{"compound": "bare GaAs(110) following chlorine adsorption, 13.3 × 10¹⁴ cm⁻² Cl added", "system": "lateral cell area of 1.35 nm²", "method": "r2SCAN+rVV10", "remark": "a rebuilt layer, which a real surface needn't reach", "mean net atomic charge (Bader) before modification, surface Ga that gains 1 added Cl neighbors [e]": 0.73, "mean atoms-in-molecules (AIM) Bader charge after the modification for surface Ga having 1 added Cl in its coordination shell [e]": 0.95, "initial mean bond distance to back-bonded As neighbours, intact bonds, for surface Ga that takes up 1 added Cl [Å]": 2.460, "mean bond distance from surface Ga carrying 1 added Cl to its back-bonded As neighbours, intact bonds, after modification [Å]": 2.474}
{"compound": "monoclinic HfO2", "space_group": "P21/c", "system": "C on O's site next to F on O's site, in its lowest form at each charge", "method": "DD-r2SCAN", "remark": "the supercell may bias an open shell's anisotropy; not checked against measurements", "lowest principal value of the elastic dipole tensor for q = +2, EF = E_VBM (positive = expansive) [eV]": -2.0, "middle eigenvalue of the elastic dipole tensor, charge state +2, EF at the valence band maximum (positive for lattice expansion) [eV]": 6.7, "P1 in the +2 charge state for EF = Ev (elastic dipole principal values ordered P1 ≥ P2 ≥ P3, positive for dilatation of the crystal) [eV]": 8.9}
{"compound": "pristine TiN(100)", "system": "reaction OctPO3H2 → C8H18O3P* + H* (by O-H scission, with the H going to the surface's N; OctPO3H2 = octylphosphonic acid), 1.78 nm² supercell, gas pressure 10 Pa", "method": "transition-state theory on r2SCAN+rVV10", "remark": "this method missed its lab check on sticking probabilities; crowded by its periodic images; no saddle was found; the adsorbed molecule has all but reacted; the product can fall back, so it assumes a further step that takes 1 s", "log10 of the net rate per site in s⁻¹ at 150 °C, ignoring competing reactions": 4.3, "log10 of the net rate per site in s⁻¹ at 250 °C, ignoring competing reactions": 4.2, "log10 of the net rate per site in s⁻¹ at 350 °C, ignoring competing reactions": 4.2, "log10 of the net rate per site in s⁻¹ at 450 °C, ignoring competing reactions": 3.5}
{"compound": "CO adsorbed on bare NiSi(010), in the setting Pnma, whose b is the shortest axis", "system": "coverage 0.89 per nm², intact", "method": "rev-vdW-DF2", "remark": "the thin slab distorts; the surface is metastable, as it has a lower form", "shortest interfacial C-Ni bond, adsorbate C to substrate Ni [Å]": 1.80}
{"compound": "zircon-type hafnium silicate", "system": "pair made of a vacant oxygen site and interstitial hydrogen, charge -2, spin 1/2, about C1 symmetry, nucleus: O with 1 Si at 1.62 Å and 2 Hf at 2.09 to 2.27 Å, 2.27 Å from the atom with the most spin", "method": "DFT-HSE06", "principal component of A(¹⁷O) with the smallest absolute value [MHz]": -2.31, "principal component of A(¹⁷O) with the second-largest magnitude [MHz]": -2.74, "largest-magnitude principal value of the ¹⁷O hyperfine tensor [MHz]": -14.0, "core contribution to the ¹⁷O Fermi contact term [MHz]": 2.49}
{"compound": "isolated neutral P–Ar atom pair", "system": "head-on approach along the lowest potential curve found, at the stated c.m. energy", "method": "scalar-relativistic MP2", "remark": "not checked against measurements", "turning-point distance for a collision energy of 1000 eV [Å]": 0.4337, "turning-point distance for a collision energy of 3000 eV [Å]": 0.2696}
{"compound": "2H-molybdenum diselenide", "space_group": "P6_3/mmc", "system": "interstitial nitrogen", "method": "DFT-HSE06", "remark": "a lower state may be missing; this method missed its lab check on levels", "emission linewidth at 300 K for electron capture by the 0 charge state [eV]": 0.21}
{"compound": "hydrogen interstitial defect in amorphous In-Ga-Zn oxide of metal composition In:Ga:Zn = 4:1:1", "system": "174-atom model no. 2", "method": "HSE06 (relaxed in HSE06)", "remark": "a learned potential made the glass; not checked against measurements; the RPA puts such levels lower in energy", "charge transition level ε(+1/-1) below the CBM using the lowest-energy site of each charge state (-1 state restricted to the hydride) [eV]": -1.00, "depth of the thermodynamic transition level ε(+1/-1) below the CBM, using the most stable site for each charge [eV]": -0.75}
{"compound": "bilayer-stepped 4H-SiC(000-1), otherwise H-saturated", "system": "reaction NH2* → NH* + H* (decomposition of an adsorbed fragment; the group's H moves to a surface Si atom that is two bonds from its site) at two neighbouring atoms of a step's edge (Si-NH2 and bare Si), 2.62 nm² slab cell", "method": "HSE06-D3(BJ)//r2SCAN+rVV10", "remark": "r2SCAN+rVV10 missed its lab check on barriers", "Ea [eV]": 1.81, "reverse reaction barrier [eV]": 0.83}
{"compound": "clean AlN(0001)-(2×2) with Al adatoms", "system": "reaction GaCH3(g) → GaCH3* (adsorption of a growth species), 1.00 nm² slab cell", "method": "RPBE//r2SCAN+rVV10", "remark": "not checked against measurements; includes a rearrangement of the surface", "adsorption energy E_ads (negative if bound) [eV]": -2.08}
{"compound": "gas-phase dissociative ionization e⁻ + HNsBu2 → CH3CH2CH(CH3)NHC(CH3)CH2CH3⁺ + H + 2 e⁻", "system": "parent molecule: di-sec-butylamine", "method": "ωB97M-V//ωB97X-D3(BJ)", "thermodynamic threshold energy at 0 K [eV]": 8.41}
{"compound": "the aqueous cleavage of the Si-C bond of Si(OH)3-CH2SiH3 (a cluster model of SiC or SiCO) by acid hydrolysis with H3O⁺", "system": "6 further explicit waters, etchant at 1 mol/L, direct path with no adduct", "method": "ωB97M-V/C-PCM//B3LYP-D4", "remark": "this method missed its lab check; probably too high, as the hydronium must stay beside the bond", "Δ‡G at 25 °C (greatest increase from the reactants or any preceding local minimum) [kJ mol⁻¹]": 155.8, "base-10 logarithm of the per-bond Eyring rate in s⁻¹ at 25 °C and an etchant concentration of 1 mol L⁻¹": -14.5}
{"compound": "gas-phase dissociative ionization e⁻ + AlCp → Al + Cp⁺ + 2 e⁻", "method": "r2SCAN-D4//ωB97X-D3(BJ)", "remark": "not checked against measurements", "thermodynamic threshold energy at 0 K [eV]": 12.10}
{"compound": "B-Ta2O5", "space_group": "C2/c", "system": "Cl on O's site, on the 4e site with 2 Ta neighbours at a mean 1.91 Å", "method": "r2SCAN with HSE06 band edges + a polaron self-interaction correction", "remark": "this method missed its lab check on levels", "zero-phonon line (ZPL) for hole capture at q = 0 [eV]": 4.33, "structural relaxation energy after a defect of charge 0 captures a hole [eV]": 0.61, "⟨ħω⟩ (h⁺ capture, initial q = 0) [meV]": 77, "lower limit of the Huang-Rhys parameter for hole capture at q = 0": 8.0, "classical barrier for nonradiative hole capture in charge state 0 [eV]": 5.64, "full width at half maximum of the emission band at 300 K for hole capture at charge 0 [eV]": 0.54}
{"compound": "isolated neutral B–I atom pair", "system": "lowest electronic state found, relative to the separated-atom limit", "method": "scalar-relativistic CCSD(T)", "remark": "not checked against measurements; the basis may hold a barely bound electron too tightly", "potential energy of interaction with the atoms 0.15 Å apart [eV]": 8755.3}
{"compound": "B1 magnesium oxide", "system": "substitutional gadolinium on the magnesium site, defect charge +1, concentration 1e20 cm⁻³, carrier-phonon scattering not included", "method": "PBEsol (partly with r2SCAN force constants) + T-matrix and Boltzmann transport", "remark": "the same calculation in r2SCAN missed its lab check on dopants that give free carriers", "LTC at 300 K with the defect modelled solely by its mass difference ΔM [W/mK]": 42.8}